DFT results

As measured, CuO4S (chalcocyanite, Pnma) has a density of 3.902 g/cm³ (synthetic, from X-ray cell).
Task: estimate the DFT-PBE result for tetragonal CuO4S (I-4, no. 82).
Answer: calculated density 3.173 g/cc, average nearest-neighbor distance 1.572 Å, a-axis length 5.584 Å, unit cell dimension c 5.358 Å and average distance from the Cu site to its 4 nearest neighbors 1.965 Å

Q: What does DFT-PBE give for tetragonal Li6SiTe8W (P-42m, no. 111)?
A: The calculated density is 3.618 g/cc, the average nearest-neighbor distance is 2.634 Å, the a-axis length is 6.671 Å, the unit cell dimension c is 13.14 Å and the average first-shell bond length around the Te site is 2.672 Å.

Q: What does DFT-PBE give for monoclinic CdMg2Te4Zn (Cm, no. 8)?
A: The calculated density is 4.545 g/cc, the average nearest-neighbor distance is 2.755 Å, the a-axis length is 16.90 Å, the unit-cell edge length b is 4.554 Å, the unit cell dimension c is 7.904 Å and the conventional unit cell angle β is 117.8 degrees.

Task: estimate the PBE+D3(BJ) result for W2TiVS8 (Pmm2).
Answer: calculated density 5.763 g/cc, average nearest-neighbor distance 2.380 Å, a-axis length 3.171 Å, unit-cell edge length b 11.86 Å, unit cell dimension c 5.540 Å and average distance from the Ti site to its 6 nearest neighbors 2.412 Å

Q: What does DFT-PBE give for orthorhombic CoFePt (Imm2, no. 44)?
A: The calculated density is 13.12 g/cc, the average nearest-neighbor distance is 2.591 Å, the a-axis length is 2.679 Å, the unit-cell edge length b is 3.609 Å, the unit cell dimension c is 8.110 Å and the average distance from the Co site to its 12 nearest neighbors is 2.641 Å.

Q: What does DFT-PBE give for tetragonal AlN2Sc (P4/mmm, no. 123)?
A: The calculated density is 4.066 g/cc, the average nearest-neighbor distance is 2.166 Å, the a-axis length is 3.063 Å, the unit cell dimension c is 4.352 Å and the average distance from the Al site to its 6 nearest neighbors is 2.169 Å.

Q: What does DFT-PBE give for Y2Ga2AlInN6 (P1) (P1 order with 57% unlike pairs)?
A: The calculated density is 5.341 g/cc, the average nearest-neighbor distance is 2.011 Å, the a-axis length is 6.046 Å, the unit-cell edge length b is 8.050 Å and the unit cell dimension c is 8.067 Å.

Experimentally, GeO2 (P3221) has a density of 4.2797 g/cm³ (α-quartz type, 299 K, X-ray density) and a = 4.97, c = 5.65 Å (low-quartz structure, hexagonal).
Q: What does DFT-PBEsol give for quartz-type GeO2?
A: The calculated density is 4.251 g/cc, the average nearest-neighbor distance is 1.752 Å, the a-axis length is 4.987 Å, the unit cell dimension c is 5.691 Å and the average distance from the Ge site to its 4 nearest neighbors is 1.755 Å.